Computed values

r2SCAN predicts that Ba2PdIn2 [C2/m] has a mean Ba Bader volume of 31.6 Å^3, a mean Pd Bader volume of 29.1 Å^3 and a mean In Bader volume of 37.0 Å^3.
r2SCAN gives tetragonal Ti<sub>2</sub>TaPt<sub>9</sub> [P4/mmm] a total magnetic moment per atom of 0.00 μB per atom.